DFT results

Calculations on La4Ru (space group I4_1/amd) with a learned potential, on slabs that it relaxed and DFT didn't yield a mean surface energy γ of the equilibrium morphology (slabs relaxed by ML force field, not by DFT) of 0.87 J/m^2, a surface area share of the dominant form in the equilibrium morphology (slabs relaxed by ML potential, not DFT) of 63 %, a Wulff shape flatness (MLIP-relaxed slabs, no DFT relaxation) of 1.229, an elongation of the equilibrium crystal shape from slabs relaxed with a machine-learned potential rather than DFT of 1 and a sphericity Ψ of the Wulff construction from slabs optimized with a machine-learned interatomic potential and not with DFT of 0.93.
With a learned potential, on slabs that it relaxed and DFT didn't, we obtain for Si11Y8 (space group Imm2) a mean surface energy γ of the equilibrium morphology (slabs relaxed by ML force field, not by DFT) of 1.34 J/m^2, a surface area share of the dominant form in the equilibrium morphology (slabs relaxed by ML potential, not DFT) of 48 %, a Wulff shape flatness (MLIP-relaxed slabs, no DFT relaxation) of 1.09, an elongation of the equilibrium crystal shape from slabs relaxed with a machine-learned potential rather than DFT of 1.09 and a sphericity Ψ of the Wulff construction from slabs optimized with a machine-learned interatomic potential and not with DFT of 0.94.
With a learned potential, on slabs that it relaxed and DFT didn't, we obtain for La2Ni5B4 (space group C2/m) a mean surface energy γ of the equilibrium morphology (slabs relaxed by ML force field, not by DFT) of 1.90 J/m^2, a surface area share of the dominant form in the equilibrium morphology (slabs relaxed by ML potential, not DFT) of 24 %, a Wulff shape flatness (MLIP-relaxed slabs, no DFT relaxation) of 1.148, an elongation of the equilibrium crystal shape from slabs relaxed with a machine-learned potential rather than DFT of 1.07 and a sphericity Ψ of the Wulff construction from slabs optimized with a machine-learned interatomic potential and not with DFT of 0.94.
Calculations on Mn5O8 (space group C2/m) with a learned potential, on slabs that it relaxed and DFT didn't yield a mean surface energy γ of the equilibrium morphology (slabs relaxed by ML force field, not by DFT) of 1.16 J/m^2, a surface area share of the dominant form in the equilibrium morphology (slabs relaxed by ML potential, not DFT) of 28 %, a Wulff shape flatness (MLIP-relaxed slabs, no DFT relaxation) of 1.109, an elongation of the equilibrium crystal shape from slabs relaxed with a machine-learned potential rather than DFT of 1.13 and a sphericity Ψ of the Wulff construction from slabs optimized with a machine-learned interatomic potential and not with DFT of 0.93.
With a learned potential, on slabs that it relaxed and DFT didn't, we obtain for Sr2CuCrO3S (space group P4/nmm) a mean surface energy γ of the equilibrium morphology (slabs relaxed by ML force field, not by DFT) of 1.01 J/m^2, a surface area share of the dominant form in the equilibrium morphology (slabs relaxed by ML potential, not DFT) of 62 %, a Wulff shape flatness (MLIP-relaxed slabs, no DFT relaxation) of 1.26, an elongation of the equilibrium crystal shape from slabs relaxed with a machine-learned potential rather than DFT of 1 and a sphericity Ψ of the Wulff construction from slabs optimized with a machine-learned interatomic potential and not with DFT of 0.905.
With a learned potential, on slabs that it relaxed and DFT didn't, we obtain for ordered AgIn0.5Ga0.5TeSe (space group C2) a mean surface energy γ of the equilibrium morphology (slabs relaxed by ML force field, not by DFT) of 0.43 J/m^2, a surface area share of the dominant form in the equilibrium morphology (slabs relaxed by ML potential, not DFT) of 35 %, a Wulff shape flatness (MLIP-relaxed slabs, no DFT relaxation) of 1.135, an elongation of the equilibrium crystal shape from slabs relaxed with a machine-learned potential rather than DFT of 1.14 and a sphericity Ψ of the Wulff construction from slabs optimized with a machine-learned interatomic potential and not with DFT of 0.92.
Calculations on GeO6Si2 (space group C2) with a learned potential, on slabs that it relaxed and DFT didn't yield a mean surface energy γ of the equilibrium morphology (slabs relaxed by ML force field, not by DFT) of 1.29 J/m^2, a surface area share of the dominant form in the equilibrium morphology (slabs relaxed by ML potential, not DFT) of 51 %, a Wulff shape flatness (MLIP-relaxed slabs, no DFT relaxation) of 2.43, an elongation of the equilibrium crystal shape from slabs relaxed with a machine-learned potential rather than DFT of 1.1 and a sphericity Ψ of the Wulff construction from slabs optimized with a machine-learned interatomic potential and not with DFT of 0.78.
With a learned potential, on slabs that it relaxed and DFT didn't, we obtain for fresnoite-type O8Rb2V3 a mean surface energy γ of the equilibrium morphology (slabs relaxed by ML force field, not by DFT) of 0.60 J/m^2, a surface area share of the dominant form in the equilibrium morphology (slabs relaxed by ML potential, not DFT) of 60 %, a Wulff shape flatness (MLIP-relaxed slabs, no DFT relaxation) of 1.47, an elongation of the equilibrium crystal shape from slabs relaxed with a machine-learned potential rather than DFT of 1 and a sphericity Ψ of the Wulff construction from slabs optimized with a machine-learned interatomic potential and not with DFT of 0.90.
Calculations on IrLa6O12 (space group R-3) with a learned potential, on slabs that it relaxed and DFT didn't yield a mean surface energy γ of the equilibrium morphology (slabs relaxed by ML force field, not by DFT) of 0.976 J/m^2, a surface area share of the dominant form in the equilibrium morphology (slabs relaxed by ML potential, not DFT) of 61 %, a Wulff shape flatness (MLIP-relaxed slabs, no DFT relaxation) of 1.06, an elongation of the equilibrium crystal shape from slabs relaxed with a machine-learned potential rather than DFT of 1 and a sphericity Ψ of the Wulff construction from slabs optimized with a machine-learned interatomic potential and not with DFT of 0.87.
Calculations on Rb2O2 (space group Immm) with a learned potential, on slabs that it relaxed and DFT didn't yield a mean surface energy γ of the equilibrium morphology (slabs relaxed by ML force field, not by DFT) of 0.25 J/m^2, a surface area share of the dominant form in the equilibrium morphology (slabs relaxed by ML potential, not DFT) of 72 %, a Wulff shape flatness (MLIP-relaxed slabs, no DFT relaxation) of 1.05, an elongation of the equilibrium crystal shape from slabs relaxed with a machine-learned potential rather than DFT of 1.66 and a sphericity Ψ of the Wulff construction from slabs optimized with a machine-learned interatomic potential and not with DFT of 0.81.
Calculations on GdV2O4 (space group Pnma) with a learned potential, on slabs that it relaxed and DFT didn't yield a mean surface energy γ of the equilibrium morphology (slabs relaxed by ML force field, not by DFT) of 1.79 J/m^2, a surface area share of the dominant form in the equilibrium morphology (slabs relaxed by ML potential, not DFT) of 21 %, a Wulff shape flatness (MLIP-relaxed slabs, no DFT relaxation) of 1.09, an elongation of the equilibrium crystal shape from slabs relaxed with a machine-learned potential rather than DFT of 1 and a sphericity Ψ of the Wulff construction from slabs optimized with a machine-learned interatomic potential and not with DFT of 0.963.
With a learned potential, on slabs that it relaxed and DFT didn't, we obtain for In4AsP3 (space group Amm2) a mean surface energy γ of the equilibrium morphology (slabs relaxed by ML force field, not by DFT) of 0.85 J/m^2, a surface area share of the dominant form in the equilibrium morphology (slabs relaxed by ML potential, not DFT) of 64 %, a Wulff shape flatness (MLIP-relaxed slabs, no DFT relaxation) of 1, an elongation of the equilibrium crystal shape from slabs relaxed with a machine-learned potential rather than DFT of 1 and a sphericity Ψ of the Wulff construction from slabs optimized with a machine-learned interatomic potential and not with DFT of 0.916.
With a learned potential, on slabs that it relaxed and DFT didn't, we obtain for La7Mo7O30 (space group R-3) a mean surface energy γ of the equilibrium morphology (slabs relaxed by ML force field, not by DFT) of 0.75 J/m^2, a surface area share of the dominant form in the equilibrium morphology (slabs relaxed by ML potential, not DFT) of 70 %, a Wulff shape flatness (MLIP-relaxed slabs, no DFT relaxation) of 1, an elongation of the equilibrium crystal shape from slabs relaxed with a machine-learned potential rather than DFT of 1.88 and a sphericity Ψ of the Wulff construction from slabs optimized with a machine-learned interatomic potential and not with DFT of 0.86.
Calculations on CsIn9Ir2 (space group P6/mmm) (face: (0 0 1)) with a learned potential, on slabs that it relaxed and DFT didn't yield a mean surface energy γ of the equilibrium morphology (slabs relaxed by ML force field, not by DFT) of 0.90 J/m^2, a surface area share of the dominant form in the equilibrium morphology (slabs relaxed by ML potential, not DFT) of 33 %, a Wulff shape flatness (MLIP-relaxed slabs, no DFT relaxation) of 1.02, an elongation of the equilibrium crystal shape from slabs relaxed with a machine-learned potential rather than DFT of 1, a sphericity Ψ of the Wulff construction from slabs optimized with a machine-learned interatomic potential and not with DFT of 0.96 and an A({001})/A_total in the Wulff construction (slabs relaxed by MLIP only, not DFT) of 1.6 %.
Calculations on Cu2O7Sr4 (space group P2_1/c) with a learned potential, on slabs that it relaxed and DFT didn't yield a mean surface energy γ of the equilibrium morphology (slabs relaxed by ML force field, not by DFT) of 0.99 J/m^2, a surface area share of the dominant form in the equilibrium morphology (slabs relaxed by ML potential, not DFT) of 34 %, a Wulff shape flatness (MLIP-relaxed slabs, no DFT relaxation) of 1.28, an elongation of the equilibrium crystal shape from slabs relaxed with a machine-learned potential rather than DFT of 1.16 and a sphericity Ψ of the Wulff construction from slabs optimized with a machine-learned interatomic potential and not with DFT of 0.88.
Calculations on kutnohorite C2CaMnO6 (face: (1 0 0)) with a learned potential, on slabs that it relaxed and DFT didn't yield a mean surface energy γ of the equilibrium morphology (slabs relaxed by ML force field, not by DFT) of 0.64 J/m^2, a surface area share of the dominant form in the equilibrium morphology (slabs relaxed by ML potential, not DFT) of 78 %, a Wulff shape flatness (MLIP-relaxed slabs, no DFT relaxation) of 1.31, an elongation of the equilibrium crystal shape from slabs relaxed with a machine-learned potential rather than DFT of 1, a sphericity Ψ of the Wulff construction from slabs optimized with a machine-learned interatomic potential and not with DFT of 0.86 and an A({100})/A_total in the Wulff construction (slabs relaxed by MLIP only, not DFT) of 0.00 %.